Computed values

tetragonal MgSn$_5$O$_6$ in P4mm, (001) plane strained biaxially by +1.6%, remaining dimensions unchanged; PBE+D3(BJ); theoretical bandgap 0.75 eV
monoclinic SnPbCl$_4$ in C2/m; DFT-LDA; theoretical bandgap 2.30 eV